We ran DD-r2SCANH with spin-orbit coupling on CaGeTe₂ in R3̄m and found that its DD-r²SCANH E_g(min. direct) − E_g(fundamental) is 0.00 eV. When ZrHfSrBaO₆ in F4̄3m is calculated with DD-r2SCANH with spin-orbit coupling, the DD-r²SCANH E_g(min. direct) − E_g(fundamental) is 0.00 eV. When Mg2ZnO3 in Immm is calculated with DD-r2SCANH with spin-orbit coupling, the DD-r²SCANH E_g(min. direct) − E_g(fundamental) is 0.59 eV. When Cd₂Mg₂TeSe₃ in P4̄m2 is calculated with DD-r2SCANH with spin-orbit coupling, the DD-r²SCANH E_g(min. direct) − E_g(fundamental) is 0.00 eV. We ran DD-r2SCANH with spin-orbit coupling on CeCs₂O₃ in Cmc2₁ and found that its DD-r²SCANH E_g(min. direct) − E_g(fundamental) is 0.06 eV. We ran DD-r2SCANH with spin-orbit coupling on Al₅CuS₈ in F4̄3m and found that its DD-r²SCANH E_g(min. direct) − E_g(fundamental) is 0.02 eV. When antifluorite Na₂O is calculated with DD-r2SCANH, the DD-r²SCANH E_g(min. direct) − E_g(fundamental) is 0.00 eV. When ZrPbO₄ in P2/c is calculated with DD-r2SCANH with spin-orbit coupling, the DD-r²SCANH E_g(min. direct) − E_g(fundamental) is 0.17 eV. When gamma-In₂Se₃ in P6₁ is calculated with DD-r2SCANH with spin-orbit coupling, the DD-r²SCANH E_g(min. direct) − E_g(fundamental) is 0.00 eV. When wurtzite ZnTe is calculated with DD-r2SCANH with spin-orbit coupling, the DD-r²SCANH E_g(min. direct) − E_g(fundamental) is 0.00 eV. We ran DD-r2SCANH with spin-orbit coupling on Ti₃Ba₄O₁₀ in Fmm2 and found that its DD-r²SCANH E_g(min. direct) − E_g(fundamental) is 0.18 eV. We ran DD-r2SCANH with spin-orbit coupling on monoclinic Nb₂SrO₆ and found that its DD-r²SCANH E_g(min. direct) − E_g(fundamental) is 0.00 eV. When CdCa₄Se₅ in R3m is calculated with DD-r2SCANH with spin-orbit coupling, the DD-r²SCANH E_g(min. direct) − E_g(fundamental) is 0.00 eV. We ran DD-r2SCANH with spin-orbit coupling on Cu₂CaS₂ in P3̄m1 and found that its DD-r²SCANH E_g(min. direct) − E_g(fundamental) is 0.00 eV. We ran DD-r2SCANH with spin-orbit coupling on Cd₂CaO₃ in Cmcm and found that its DD-r²SCANH E_g(min. direct) − E_g(fundamental) is 0.83 eV. When TiGe₂O₆ in P4₂/mnm is calculated with DD-r2SCANH with spin-orbit coupling, the DD-r²SCANH E_g(min. direct) − E_g(fundamental) is 0.00 eV. When chalcopyrite-type CuPN₂ is calculated with DD-r2SCANH with spin-orbit coupling, the DD-r²SCANH E_g(min. direct) − E_g(fundamental) is 0.28 eV. We ran DD-r2SCANH with spin-orbit coupling on BaCu2S2 in Pnma and found that its DD-r²SCANH E_g(min. direct) − E_g(fundamental) is 0.00 eV.